When an In atom (bonded to 5 O; 3.94 Å from the defect) at an O vacancy holding two H (charge +2; as one H on metal and a hydroxyl; the missing O was bonded to 1 In and 2 Ga; nearest metals Ga at 1.9 Å, In at 2.1 Å, Ga at 2.5 Å, In at 3.1 Å and Ga at 3.5 Å) in amorphous In-Ga-Zn oxide (In:Ga:Zn = 2:3:1) is calculated with HSE06 on r2SCAN geometries (remark: such values missed their lab check, which had only other elements; a learned potential made the glass), the C_Q (e²qQ/h) of ¹¹⁵In is 235 MHz.